Simulation summary

| Compound | Symmetry | Case | Method | Remark | Result |
|---|---|---|---|---|---|
| P substituting for Ru at the coincidence interface of RuAl(110) with Ti(0001) | - | substituting for Ru 1.1 Å from the interface plane, one solute atom per 1.26 nm², matched at 10:18 surface cells, rotated by 5.3°, Ti strained by -2.2% and -4.2% | r2SCAN meta-GGA | not checked against measurements; an idealized interface, with no sites tried inside the Ti | E_seg vs. substitutional solute in bulk RuAl (E_seg < 0: segregation favored) -0.22 eV |
| additional N atom in a-Ti35Al15N50 | - | in one cell, at the most stable site, with nearby atoms Al 1.88, Ti 2.05, Ti 2.08, Ti 2.09, Ti 2.09 Å away, without zero-point energy | PBEsol on rescaled r²SCAN geometries | not checked against measurements; a learned potential made the glass | E_sol (most stable site, per atom, vs. N2 gas) -1.77 eV |
| substitutional tin (Sn_Ga) near the interface in an amorphous HfO2-on-InGaZnO4 stack, both layers amorphous | - | 2.9 Å from interface 1 in a-InGaZnO4, coordinated by 4 O | HSE06 hybrid DFT | one site in one model | total spin moment in charge state +1 0.00 Bohr magnetons; shortest bond length of the Sn atom, to O, charge state +1 1.960 angstrom; intrinsic atomic orbital (IAO) partial charge of Sn in charge state +1 1.74 e |
| second transition state in the aqueous cleavage of the Si-Sb bond of SiF3-SbH2 (a cluster model of antimony-doped silicon) by water | - | 3 further explicit waters, in pure water, associative path; at this point: Si-Sb breaks | ωB97M-V/SMD//B3LYP-D4 | - | Si(central)–Sb(leaving) Wiberg index 0.21; IAO charge on the central Si atom 2.04 e; intrinsic atomic orbital (IAO) charge of the departing antimony -0.44 e |
| hydroxylated monoclinic HfO2(-111), with 2.3 terminal OH, 2.3 bridging OH and 2.3 H2O per nm² | - | surface O atom (bonded to H and Hf, and to Al of the adsorbate; 0.2 Å below the adsorbate-free surface's top heavy atom) beside the adsorbed product of the step O-H* + AlMe2(OiPr) → O-AlMe(OiPr)* + CH4, coverage 0.76 per nm² | r²SCAN on r²SCAN+rVV10 geometries | the product may have lower forms | atoms-in-molecules (AIM) charge on O in the ground state -1.46 e; Bader charge of O with the core hole (hole charge included) -0.88 e |
| rhodium silicide | Pnma | Na dissolved, rich limits from the elemental reference phases or the onset of spontaneous vacancy formation, neglecting secondary compound phases | r2SCAN meta-GGA | not checked against measurements | equilibrium interstitial diffusion activation energy Q in the Rh-rich limit, measured from its lowest-energy site 3.98 eV; equilibrium interstitial diffusion activation energy Q in the Si-rich limit, measured from its lowest-energy site 3.59 eV |
| H transfer to the surface (SiH4* → SiH3* + H*) on the Si-terminated (112) slab of tetragonal MoSi2 with a preadsorbed Br layer of 6.5 atoms nm⁻² | - | simulation cell of 1.24 nm² in the surface plane | optB88-vdW//rev-vdW-DF2 | the same calculation in rev-vdW-DF2 missed its lab check on clean surfaces' barriers; the surface itself rearranges; the layer has a lower arrangement that the search missed; the layer rearranges into a higher form than its reference, and a lower one may exist | transition-state energy relative to the adsorbed reactant 0.69 eV |
| an extra Sb atom in amorphous ZrB2 | - | relaxed from the largest voids, mean over sites | r2SCAN meta-GGA | a learned potential made the glass | q_Bader(Sb) at the energy minimum -0.57 e; Bader volume of Sb at rest 23.2 Å³; m_Sb at the local minimum 0 Bohr magnetons; d_NN of Sb at its relaxed site 2.33 angstrom |